- hexagonal VN (P-6m2), interstitial germanium atom: PBEsol on r2SCAN geometries (remark: not checked against measurements; it pushes an atom of N off its site) solution energy (against bulk Ge) 11.73 eV
- Ir interstitial in a-Ga2O3, charge state +2, E_F at midgap, averaged over the lowest-energy site of each cell: PBEsol on r2SCAN geometries (remark: not checked against measurements; a learned potential made the glass; charge or spin leaves the guest in some cells; the glass settled further in some cells) solution energy (against bulk Ir) 1.38 eV, solution energy (against a free Ir atom) -6.99 eV
- cubic Al (Fm-3m), substitutional potassium impurity: r2SCAN (remark: not checked against measurements) solution energy (against bulk K) 3.31 eV
- V2N (P-31m), Y on V's site: optB86b-vdW on r2SCAN geometries (remark: not checked against measurements) solution energy (against bulk Y and bulk V) 2.13 eV
- MoC (P-6m2), interstitial Ni: PBEsol on r2SCAN geometries (remark: not checked against measurements) solution energy (against bulk Ni) 4.95 eV
- cubic NiAl (Pm-3m), nickel-site iridium: PBEsol on r2SCAN geometries (remark: not checked against measurements) solution energy (against bulk Ir and bulk Ni) -0.31 eV
- hexagonal TaN (P-6m2), tantalum-site gallium, chemical potentials bounded by the elemental phases or spontaneous vacancy formation, competing compounds not considered: PBEsol on r2SCAN geometries (remark: not checked against measurements) solution energy (Ta-rich, Ga from bulk Ga) 3.99 eV, solution energy (N-rich, Ga from bulk Ga) 1.32 eV
- cubic AuAl2 (Fm-3m), interstitial bromine atom, lowest-energy site, Br coordinated by 4 Al and 1 Au, host Au atoms relaxed off their lattice sites, Br supplied by HBr releasing H2: PBEsol on rescaled r2SCAN geometries (remark: not checked against measurements; the lowest interstitial has a host atom off its site, which may take a high barrier to reach; in the undisturbed crystal it would dissolve less, bind to vacancies much more strongly and perhaps move faster) solution energy (without zero-point energy) 3.30 eV, solution energy (with zero-point energy from r2SCAN) 3.29 eV
- tetragonal IrO2 (P4_2/mnm), iridium-site vanadium: RPBE on r2SCAN geometries (remark: not checked against measurements) solution energy (against bulk V and bulk Ir) -4.61 eV
- amorphous GeSe2, one Ne atom, at one cell's lowest site, centred 3.45 Å from the nearest atom of the undisturbed glass, closest contact Ne to Se 3.50 Å: PBE0-D3(BJ) on r2SCAN+rVV10 geometries (remark: not checked against measurements; a learned potential made the glass) solution energy (from the free gas, negative if bound) -0.07 eV
- tetragonal Ru2Al3 (I4/mmm), aluminum-site silicon, lowest-energy inequivalent site, rich limits bounded by the elemental phases or spontaneous vacancy formation, competing compounds not considered: optB86b-vdW on r2SCAN geometries (remark: not checked against measurements) solution energy (Ru-rich, Si from bulk Si) -1.32 eV, solution energy (Al-rich, Si from bulk Si) -0.20 eV
- W2N (I41/amd), Mn on W's site: RPBE on r2SCAN geometries (remark: not checked against measurements; the host's order may not be its lowest) solution energy (against bulk Mn and bulk W) -0.50 eV
- excess Sr atom dissolved in OSG (SiCOH) with 1 methyl : 3 Si, charge state +2, E_F at midgap, averaged over the lowest-energy site of each cell: DD-PBE0 on r2SCAN geometries (remark: not checked against measurements; the glass is a bond-switching model) solution energy (against a free Sr atom) -4.27 eV
- orthorhombic TiSi (Pnma), silicon-site antimony: r2SCAN (remark: not checked against measurements) solution energy (against bulk Sb and bulk Si) 1.96 eV
- cubic IrAl (Pm-3m), interstitial bromine atom, ground-state site, Br source: HBr, by-product: H2: RPBE on rescaled r2SCAN geometries (remark: not checked against measurements; the real crystal is probably full of vacancies, unlike this ideal one; the small cell strains the interstitial, raising its energy) solution energy (without zero-point energy) 10.67 eV, solution energy (with zero-point energy from r2SCAN) 10.69 eV
- Sn interstitial in a-In2O3, charge state +4, E_F at midgap, averaged over the lowest-energy site of each cell: r2SCAN+rVV10 on r2SCAN geometries (remark: not checked against measurements; a learned potential made the glass) solution energy (against bulk Sn) -4.53 eV, solution energy (against a free Sn atom) -7.92 eV
- cubic VC (Fm-3m), boron trapped by the carbon vacancy, B coordinated by 6 V, vacancy formation energy included, B from B2H6 releasing H2, removed C referenced to elemental C: PBEsol on rescaled r2SCAN geometries (remark: not checked against measurements; run without spin, though r2SCAN would give the crystal moments) solution energy (without zero-point energy) 0.23 eV, solution energy (with zero-point energy from r2SCAN) -0.09 eV
- Au interstitial in a-SiO2, charge state 0, averaged over the lowest-energy site in each cell: r2SCAN+rVV10 on r2SCAN geometries (remark: not checked against measurements; a learned potential made the glass) solution energy (against bulk Au) 3.14 eV, solution energy (against a free Au atom) -0.67 eV
- cubic PtAl2 (Fm-3m), aluminum-site sodium, chemical potentials bounded by the elemental phases or spontaneous vacancy formation, competing compounds not considered: PBEsol on r2SCAN geometries (remark: not checked against measurements) solution energy (Pt-rich, Na from bulk Na) 0.72 eV, solution energy (Al-rich, Na from bulk Na) 2.01 eV
- orthorhombic TiSi2 (Cmcm), silicon-site calcium, most favorable crystallographically distinct site: RPBE on r2SCAN geometries (remark: not checked against measurements) solution energy (against bulk Ca and bulk Si) 2.66 eV
- Au interstitial in a-W39Si23N38, initially placed in the largest voids and relaxed, averaged over sites: r2SCAN (remark: not checked against measurements; a learned potential made the glass; the glass settled further at some sites) solution energy (against bulk Au) 0.74 eV
- OsAl (Pm-3m), Ni on Os's site, rich limits set by the pure elements or spontaneous vacancies, ignoring other compounds: PBEsol on r2SCAN geometries (remark: not checked against measurements) solution energy (Os-rich, Ni from bulk Ni) -0.59 eV, solution energy (Al-rich, Ni from bulk Ni) -1.30 eV
- orthorhombic RhSi (Pnma), rhodium-site molybdenum: optB86b-vdW on r2SCAN geometries (remark: not checked against measurements) solution energy (against bulk Mo and bulk Rh) 1.87 eV
- cubic W (Pm-3n), substitutional yttrium impurity, most favorable crystallographically distinct site: r2SCAN (remark: not checked against measurements) solution energy (against bulk Y) 2.55 eV
- hexagonal Ti2AlN (P6_3/mmc), aluminum-site tantalum: RPBE on r2SCAN geometries (remark: not checked against measurements) solution energy (against bulk Ta and bulk Al) 1.27 eV
- Co interstitial in a-Sc2O3, charge state -1, E_F at midgap, averaged over the lowest-energy site of each cell: r2SCAN+rVV10 on r2SCAN geometries (remark: not checked against measurements; a learned potential made the glass) solution energy (against bulk Co) 3.80 eV, solution energy (against a free Co atom) -1.09 eV
- ZrB2 (P6/mmm), interstitial Rh: RPBE on r2SCAN geometries (remark: not checked against measurements; may not be converged with the cell's size; it pushes an atom of B off its site) solution energy (against bulk Rh) 7.23 eV
- tetragonal WSi2 (I4/mmm), silicon-site potassium, chemical potentials bounded by the elemental phases or spontaneous vacancy formation, competing compounds not considered: r2SCAN (remark: not checked against measurements; may not be converged with the cell's size) solution energy (W-rich, K from bulk K) 6.58 eV, solution energy (Si-rich, K from bulk K) 7.05 eV
- Ti5Si3 (P63/mcm), interstitial C, most stable site, C next to 6 Ti, C taken from CH4 with release of H2: RPBE on rescaled r2SCAN geometries (remark: not checked against measurements) solution energy (without zero-point energy) -0.36 eV, solution energy (with zero-point energy from r2SCAN) -0.91 eV
- Ni2Al3 (P-3m1), Au on Al's site, the lowest of the inequivalent sites, rich limits set by the pure elements or spontaneous vacancies, ignoring other compounds: RPBE on r2SCAN geometries (remark: not checked against measurements) solution energy (Ni-rich, Au from bulk Au) -0.01 eV, solution energy (Al-rich, Au from bulk Au) 0.98 eV
- hexagonal WC (P-6m2), tungsten-site osmium, chemical potentials bounded by the elemental phases or spontaneous vacancy formation, competing compounds not considered: r2SCAN (remark: not checked against measurements) solution energy (W-rich, Os from bulk Os) 1.01 eV, solution energy (C-rich, Os from bulk Os) 0.55 eV
- cubic HfC (Fm-3m), carbon-site osmium, chemical potentials bounded by the elemental phases or spontaneous vacancy formation, competing compounds not considered: PBEsol on r2SCAN geometries (remark: not checked against measurements) solution energy (Hf-rich, Os from bulk Os) 6.75 eV, solution energy (C-rich, Os from bulk Os) 7.97 eV